When CsDyVBr₆ (P312) is calculated with r2SCAN+U+rVV10, the total magnetic moment without the 4f contribution is 3 μB per formula unit and the magnetization excluding 4f moments is 0.10 T.
We ran r2SCAN+U on TbIG garnet and found that its total magnetic moment without the 4f contribution is 5 μB per formula unit and its magnetization excluding 4f moments is 0.24 T.